Simulation summary

r2SCAN+SOC gives TlInNP (R3m) (remark: doubtful: it includes the strain energy of another functional's geometry) a formation energy from the elements of 0.30 eV per atom.

PBEsol gives RuIn$_{3}$ (P4$_{2}$/mnm) a formation energy from the elements of -0.16 eV per atom.

r2SCAN+SOC predicts that PbSnS2 (Fd-3m) (remark: doubtful: it includes the strain energy of another functional's geometry) has a formation energy from the elements of -0.48 eV per atom.

r2SCAN+D3(BJ) gives TiMoS$_{2}$Te$_{2}$ (P3m1) a formation energy from the elements of -0.84 eV per atom.

LDA predicts that manganese(II) chloride (C2/m) (remark: doubtful: it includes the strain energy of another functional's geometry) has a formation energy from the elements of -0.99 eV per atom. In the lab, MnCl2 (CdCl2 type, R-3m) shows a formation enthalpy of -115.2 kcal/mol, or -1.665 eV/atom (298 K).

revPBE gives BiPd (Pm$\bar{3}$m) (remark: doubtful: it includes the strain energy of another functional's geometry) a formation energy from the elements of -0.22 eV per atom.

rSCAN predicts that ordered W$_{0.5}$Mo$_{0.5}$Te$_{2}$ (P$\bar{6}$m2) (remark: doubtful: it includes the strain energy of another functional's geometry) has a formation energy from the elements of -0.21 eV per atom.

PBEsol predicts that yttrium orthoferrite (R$\bar{3}$c) has a formation energy from the elements of -2.47 eV per atom.

PET-OMat-S (machine-learned potential) gives Zn4S2SeTe (P1) (P1 order with 50% unlike pairs) a formation energy from the elements of -0.66 eV per atom.

LDA predicts that C15 HfV$_{2}$ (Fd$\bar{3}$m) has a formation energy from the elements of 0.02 eV per atom.

PET-MAD-S 1.6 (machine-learned potential) gives ordered In$_{0.75}$Ga$_{0.25}$P (P$\bar{4}$3m) a formation energy from the elements of -0.39 eV per atom.

PET-MAD-S 1.6 (machine-learned potential) gives GaIn$_{2}$PAs$_{2}$ (I$\bar{4}$m2) a formation energy from the elements of -0.39 eV per atom.